Calculated properties

Task: estimate the r2SCAN result for dititanium trisulfide (P21/m).
Answer: formation energy from the elements -1.62 eV atom⁻¹